Simulation summary

1. α-cristobalite SiO2(101) slab with a surface concentration of 4.9 F atoms per nm², etch step (*O)SiF3 + Cl(g) → *O• + SiClF3(g) (Cl• breaking the last Si-O back bond, from the Si side; once the site has reacted with 2 HF), periodic surface cell, 1.63 nm² in area: rev-vdW-DF2//r²SCAN+rVV10 (remark: not checked against measurements; without the halogen atom's spin-orbit coupling) E_ads of the reactant prior to reaction (more negative = stronger binding) -0.33 eV, energy of the separated products relative to the separated reactants 1.09 eV, final-state energy before desorption, relative to the separated reactants 0.76 eV